First-principles data

Calculations on a pair of neutral P and W atoms in vacuum (lowest electronic state found, relative to the separate atoms) with scalar-relativistic LDA (remark: not checked against measurements) yield an energy relative to the separated atoms at R = 0.6 Å of 841.8 eV, an energy relative to the separated atoms at R = 0.7 Å of 494.4 eV and an energy relative to the separated atoms at R = 0.8 Å of 303.7 eV.
With r2SCAN+rVV10, we obtain for SnCl4 on unpassivated, bare Co(0001) (coverage 1.19 per nm², reacted: split into Sn (on Co) and 4 × Cl (on Co), 4 Sn-Cl bonds opened) a net Bader charge of the original adsorbate species of -1.82 e, a Δφ upon adsorption of -0.24 eV and an adsorbate magnetic moment, Hirshfeld spin analysis, magnitude of 0.00 μB.
Calculations on gaseous BH3(CO) (name: carbonyltrihydridoboron) with ωB97M-V//ωB97X-D3(BJ) (remark: not checked against measurements) yield a vertical ionization energy of 12.27 eV, an adiabatic ionization energy (rearranged cation) of 10.55 eV, an adiabatic EA of 0.11 eV and a vertical detachment energy (VDE) of the anion of 1.32 eV.
With rev-vdW-DF2//r2SCAN+rVV10, we obtain for the reaction Si-H* + SiMe3(OMe) → Si-SiMe3* + MeOH (ligand exchange on a hydrogen-ended surface) on Si(100)-(2×1), with one H on each dimer atom (1.18 nm² cell) (remark: not checked against measurements) an activation barrier from the adsorbed state of 1.88 eV, a TS energy vs. separated reactants of 1.53 eV, a barrier for the back reaction of the adsorbed products of 1.20 eV and an Ea,overall incl. desorption (largest energy increase from any state to a later one) of 1.88 eV.
Calculations on the reaction Ru(cyclo[C(CHCH3)CHCHCHCH])(EtCp)* → Ru(EtCp)* + cyclo[C(CHCH3)CHCHCHCH]* on Ru/Si-terminated CsCl-type RuSi(110) with RPBE//rev-vdW-DF2 yield an activation energy from the adsorbed reactant of 0.05 eV.
Calculations on Al substituting for Rh at the asymmetric 52.2° grain boundary (3 -4 0)/(2 -11 10) (Σ75) in CsCl-type RhAl (lowest arrangement found, 6.01 antisite atoms per nm²) with LAK + Landauer transport (remark: the same calculation in r2SCAN missed its lab check on pure metals' clean boundaries; includes any change in the boundary's own structure) yield a solute-induced increase in specific grain boundary resistance of -0.63 fΩ m².
Calculations on H2O adsorbed on a full inhibitor layer of benzaldehyde (bound by benzaldehyde → C7H5O* + ½ H2; 2.5 per nm²) on clean Ru(0001) surface (1.57 nm² cell) with r2SCAN+rVV10 (remark: includes a rearrangement of the surface) yield a closest O···Ru contact, O of the molecule to Ru of the surface of 2.19 Å, a closest H···O contact, H of the molecule to O of the surface of 1.56 Å, a maximum relative elongation of the molecule's O–H bonds on adsorption of 4 % and a total Bader charge of the adsorbed molecule of 0.05 e.
Calculations on the gas-phase reaction Bi(vinyl)Cl2 → BiCl2 + vinyl with PBE0-D3(BJ) yield a R(Bi-C_LG) in the reactant, LG = leaving group of 2.219 Å, a total bond order to the leaving ligand (Wiberg-Mayer analysis) of 0.91, a relaxed bond force constant k_relaxed for the bond that dissociates of 194 N/m, a Bader fragment charge of the leaving ligand before dissociation of -0.29 e and an electronic dissociation energy to frozen fragments of 270 kJ mol⁻¹.
Calculations on initially bare TiN(100), after adsorbing 1.4 H per nm² (0.71 nm² cell) with r2SCAN+rVV10 (remark: from a provisional projection) yield a mean ICOHP for H-Ti pairs where the added H binds to 1 Ti of -3.38 eV and a mean BO(H–Ti) by ICOBI, added H bonded to 1 Ti of 0.71.
Calculations on the dissociation of MnF2 into MnF and F in the gas phase with B2GP-PLYP-D3(BJ)//ωB97X-D3(BJ) (remark: not checked against measurements) yield a bond dissociation energy at 0 K of 5.53 eV.
Calculations on single Sc atom on unsupported 1H-phase WSe2 monolayer with one W atom removed with RPBE on r2SCAN+rVV10 geometries (remark: not checked against measurements; leaving the opening costs more) yield a ΔE‡ for passage through the sheet from the most stable site of 4.43 eV.
With ωB97M-V//ωB97X-D3(BJ), we obtain for the gas-phase dissociation ZrF2(NMe2)⁺ → ZrF2 + NMe2⁺ (remark: not checked against measurements; a ground state's spin is unsure; the ion is taken intact, though it has a lower isomer) a ΔE of dissociation at 0 K of 6.28 eV.
With DFT-r2SCAN, we obtain for an O atom (bonded to 3 In and 1 Ga at 1.96 to 2.33 Å) in amorphous oxide of In and Ga in the atomic ratio 3:1 (defect-free, quenched sample 2) (remark: such values missed their lab check; a learned potential made the glass) an oxygen-17 quadrupolar coupling C_Q of 2.73 MHz and a ηQ of 0.82.
Calculations on an O atom (bonded to 1 In, 1 Ga and 2 Zn at 1.85 to 2.25 Å) in amorphous InGaZnO4 (defect-free, quenched sample 5) with r2SCAN with semicore states (remark: such values missed their lab check; a learned potential made the glass) yield an oxygen-17 quadrupolar coupling C_Q of -2.49 MHz.
Calculations on an As-site vacancy neighboring an Al-site vacancy in aluminum arsenide (in its lowest form at each charge) with DFT-r2SCAN (remark: not checked against measurements) yield a lowest principal value of the force dipole tensor at defect charge q = +1, Fermi level at the top of the valence band (positive when it dilates the crystal) of -1.3 eV, an intermediate principal double-force moment of the defect (elastic dipole, positive = expansive), charge +1, Fermi level at the top of the valence band of 0.8 eV and a largest principal value of the elastic dipole tensor in charge state +1 with the Fermi level at the VBM (positive for lattice expansion) of 4.6 eV.
Calculations on w-AlN with 6.25% Zr and 2.08% compensating vacancies on the cation sublattice (stress-free, one quasi-random Al44Zr3N48 cell) with DFT (LDA) (remark: the same calculation in r2SCAN+rVV10 missed its lab check) yield an electromechanical coupling factor kt² of 13.2 %.
With optB88-vdW//r2SCAN+rVV10, we obtain for the reaction C2H5O* + H2 → EtOH + H* at a full inhibitor layer of ethanol (bound by EtOH → C2H5O* + ½ H2; 5.9 per nm²) on clean Mo(110) surface (1.54 nm² cell) (remark: r2SCAN+rVV10 missed its lab check on layers' densities and losses; the reference surface relaxed to a lower form) an overall reaction energy, separated reactants to separated products of 0.53 eV.
With transition-state theory on r2SCAN+rVV10, we obtain for the reaction O-H* + HfCp(NMe2)3 → O-Hf(C5H5)(NMe2)2* + HNMe2 (HfCp(NMe2)3 = (cyclopentadienyl)tris(dimethylamido)hafnium) at a full inhibitor layer of (dimethylamino)trimethylsilane (bound by SiMe3(NMe2) + H* → SiC3H9* + C2H7N; 2.5 per nm²) on OH-terminated amorphous HfO2 (6.7 OH nm⁻²) (1.19 nm² cell, gas at 10 Pa) (remark: not checked against measurements; a surface atom is drawn up, over an unknown barrier; an unconfirmed saddle; one patch of a glass that a learned potential made; other bonds change too; the separated products may be too high; with estimated vibrations) a lg(r_net / s⁻¹) per site, competing pathways excluded, T = 150 °C of -21.8, a lg(r_net / s⁻¹) per site, competing pathways excluded, T = 250 °C of -19.0 and a lg(r_net / s⁻¹) per site, competing pathways excluded, T = 350 °C of -17.1.
With r2SCAN+rVV10, we obtain for one N2 molecule in glassy Si2N2O (at one cell's bottleneck, in a ring of 6 Si, 5 N and 1 O atoms, centred 1.88 Å from the nearest atom of the undisturbed glass, closest contact N to O 2.18 Å) (remark: not checked against measurements; a learned potential made the glass; for the intact gas, which may also react with the glass) an activation energy for permeation, from the gas phase to the top of the easiest path through the glass of 3.22 eV, a migration energy Em (deepest site to the peak of the lowest-barrier path across the glass) of 3.56 eV and a ZPVE contribution to the permeation energy barrier of 0.07 eV.
Calculations on flake-C10 adsorbed on Rh(111) (flake-C10: two fused rings of six bare carbon atoms) with rev-vdW-DF2 (remark: this method missed its lab check) yield a formation energy relative to CH4(g) and H2(g) of 17.31 eV.
With B2GP-PLYP-D3(BJ)//ωB97X-D3(BJ), we obtain for gaseous Ga(CF3) (name: (trifluoromethyl)gallium) (remark: not checked against measurements) an adiabatic ionization energy of 8.49 eV, an electron affinity at the fixed neutral geometry of 0.51 eV, an adiabatic EA of 0.59 eV and a vertical detachment energy (VDE) of the anion of 0.65 eV.
Calculations on the reaction MoF6 → MoF5* + F* at a full inhibitor layer of butylphosphonic acid (bound by BuPO3H2 + OH* → PC4H10O3* + H2O; 3.4 per nm²) on OH-terminated amorphous SiO2 (4.1 OH nm⁻²) (1.45 nm² cell) with rev-vdW-DF2//r2SCAN+rVV10 (remark: not checked against measurements; one patch of a glass that a learned potential made; the slab has a lower form) yield an energy of the adsorbed products relative to the separated reactants of 0.56 eV.
Calculations on an In atom (neighbours O at 2.08, 2.11, 2.13, 2.17, 2.21 and 2.27 Å; nearest metal Ga at 2.89 Å) in amorphous In-Ga-Zn oxide (In:Ga:Zn = 1:1:2) (defect-free, quenched sample 1) with LAK ΔSCF on r2SCAN geometries (remark: not checked against measurements; a learned potential made the glass) yield an In 3d chemical shift in binding energy, referenced to the average of all In sites in the defect-free film of -0.61 eV.
Calculations on a short-circuited CoSi2(111)/Al0.75Sc0.25N(0001)/CoSi2(111) capacitor with a wurtzite film and Si-terminated electrodes (8 cation planes thick, ordered alloy with zigzag chains of the rarer cation, fluorite-type CoSi2 strained to fit the film, abrupt single-domain model) with LDA on r2SCAN+rVV10 geometries (remark: not checked against measurements; an electrode reconstructed) yield an out-of-plane electric field E_film (negative if opposed to the polarization P) of 2.3 MV/cm.